r²SCAN+rVV10 shifted to the HSE06 gap run on K2HgSnTe4 in I-42m finished: computed optical absorption onset relative to E_g = 0.51 eV, direct absorption onset at α = 10 μm⁻¹ = 2.05 eV, direct optical absorption coefficient α at λ = 589 nm = 11 per μm, ideal solar cell efficiency for a 0.5 μm thick absorber with direct absorption only = 20.2 %